{"compound": "TaSe2H", "space_group": "R3m", "method": "DSH", "calculated lowest direct bandgap [eV]": 2.893}
{"compound": "ordered Sc0.5Al0.25Ga0.25N", "space_group": "No. 12", "system": "(001) in-plane biaxial strain of +2.4%, no out-of-plane cell relaxation", "method": "BLYP", "calculated lowest direct bandgap [eV]": 1.669}
{"compound": "F6 Li2 Pb1", "space_group": "No. 162", "method": "r2SCAN+rVV10", "calculated lowest direct bandgap [eV]": 4.026}
{"compound": "As4 Be1 Ge2 Zn1", "space_group": "No. 82", "system": "-1% [110] uniaxial strain", "method": "MN12-SX", "calculated lowest direct bandgap [eV]": 1.191}
{"compound": "Na2ScInCl6", "space_group": "R3", "system": "on the lattice of Na2ScInBr6", "method": "HSE06", "calculated lowest direct bandgap [eV]": 4.499}
{"compound": "C1 N2 Si1", "space_group": "No. 31", "method": "HSE06", "calculated lowest direct bandgap [eV]": 3.659}
{"compound": "Rh1 Sb1 Se1", "space_group": "No. 198", "method": "r²SCAN", "calculated lowest direct bandgap [eV]": 1.213}
{"compound": "Al2 As2 Ga1 P1", "space_group": "No. 119", "system": "+2.4% (001) biaxial strain", "method": "PBEsol+SOC", "calculated lowest direct bandgap [eV]": 1.035}
{"compound": "Ga1 Nb1 O4", "space_group": "No. 82", "system": "+1% [110] uniaxial strain", "method": "GW (G₀W₀@HSE06)", "calculated lowest direct bandgap [eV]": 7.557}
{"compound": "RbLiTe", "space_group": "P-6m2", "method": "revPBE0", "calculated lowest direct bandgap [eV]": 3.739}
{"compound": "Cd2 Mg1 S3", "space_group": "No. 164", "method": "M05", "calculated lowest direct bandgap [eV]": 3.486}
{"compound": "Ba1 Mg1 O8 S2", "space_group": "No. 148", "method": "PBEsol", "calculated lowest direct bandgap [eV]": 6.171}
{"compound": "Cl5 Cs4 Tl1", "space_group": "No. 79", "system": "-1.2% [100] uniaxial strain", "method": "HSE06", "calculated lowest direct bandgap [eV]": 5.249}
{"compound": "Cu1 Mg1 N1", "space_group": "No. 131", "method": "SCAN", "calculated lowest direct bandgap [eV]": 0.145}
{"compound": "AgBS2", "space_group": "C2/c", "method": "r2SCAN+rVV10", "calculated lowest direct bandgap [eV]": 2.242}
{"compound": "ordered Zn0.5Cd0.5S0.25Te0.75", "space_group": "No. 5", "method": "r²SCAN", "calculated lowest direct bandgap [eV]": 1.339}